According to PET-MAD-S 1.6 (machine-learned potential), Ca₂P₃Pd₂Pt₂ in I4̄m2, No. 119 has a lowest optical phonon frequency at Γ (imaginary shown as negative) of 59.46 1/cm.

According to r2SCAN+SOC, L12 Fe₃Ge has a total magnetic moment per atom of 1.96 μ_B/atom. In the lab, it shows a saturation moment per atom of 1.65 μB (cubic).